Simulation summary

Y2RhAl [Fm-3m] by r2SCAN meta-GGA -> ρ(300 K) for 8 nm × 8 nm wire from r2SCAN 39.6 μΩ·cm
hexagonal Sn3Zr6HfB8 [P-6m2, #187] by r2SCAN meta-GGA -> ρ(300 K) for 8 nm × 8 nm wire from r2SCAN 24.8 μΩ·cm